Computed values

| Crystal | Symmetry | Case | Theory | Remark | Result |
|---|---|---|---|---|---|
| Zn3Cd3STe5 | Cm | (001) biaxial strain, ε = -1% | LDA | - | conduction-band effective mass 0.08 m₀ |
| Sn2MgO5 | Cmcm | at 5 GPa | PBEsol | - | volume 12.7 A^3/atom |
| YCl3 | - | sheet | rSCAN | - | CBM depth below vacuum 3.13 eV |
| SiO2 (silica) | P6322 | (11-20)-plane biaxial strain: +1.5%, cell clamped out of plane | PBE+D3 | doubtful | hole conductivity effective mass (directional harmonic mean) 1.748 m₀ |
| monoclinic indium tantalate | - | - | r2SCAN | - | computed direct band gap 4.239 eV |
| Cu2NiCo | Pmm2 | uniaxial strain ε = +1% along [100] | PBE | - | maximum first-shell bond length around copper 2.645 Å |
| Pt2Ge | P63/mmc | - | PBEsol | doubtful: it relaxed to a cell whose proportions differ from the given one's by over 8% | volume 15.3 A^3/atom |
| SiPS3 | Pc | - | r2SCAN | - | conduction-band effective mass 0.70 m₀ |